r2SCAN predicts that In6AlGaTe8 in #38 has a formation energy from the elements of -0.40 eV per atom.
PBE+D3(BJ) gives Bi2Te3 in R-3m a cell parameter a of 4.384 Å, a c-axis lattice parameter of 30.12 Å, a D_calc of 7.958 g/cc, a mean nearest-neighbour distance of 3.102 Å, a minimum first-shell coordination distance d_min of Bi of 3.068 Å and a largest Bi–ligand distance in the first coordination shell of 3.238 Å. In the lab, it shows a = 4.386 Å (tetradymite type) and a density of 7.74 g/cm³ (hexagonal, 298 K).
GFN1-xTB (tight binding) gives Ge3SiC2 in #156 a density of states within about 0.2 eV of the Fermi energy of 0.531 states/eV per atom.
PBE predicts that Nb2VN3 in #8 (+3% uniaxial deformation along [001], cell otherwise fixed) has an E_strained − E_unstrained of 14.83 meV atom⁻¹ and a uniaxial stress σ (positive in tension) of 15.19 GPa.